DFT results

r2SCAN run on Si dangling bond with two N and one O back bonds near the Si(001)/Si2N2O interface, 3.5 Å into the amorphous Si2N2O from interface 1, total charge 0, reaction: Si• + HCl → Si-Cl + H (remark: one path at one site in one model; an end point may not be fully relaxed; the products have a lower arrangement; not checked against measurements) finished: energy of the final state with respect to the neutral dangling bond plus free HCl = 1.11 eV
HSE06 run on β-trisilicon tetranitride in P63/m, No. 176, phosphorus on the silicon site, net spin 0 μB at charge +1 and 1 μB at charge 0 (remark: one charge is never the lowest (negative U); from an extrapolated curve; such barriers missed their lab check, and real ones can be far lower) finished: classical barrier for electron capture at charge state +1 (configuration-coordinate diagram) = 0.01 eV, Marcus barrier height for electron trapping at the defect with charge +1 = 0.05 eV, ΔE_b for h⁺ capture (Marcus), initial charge state 0 = 1.59 eV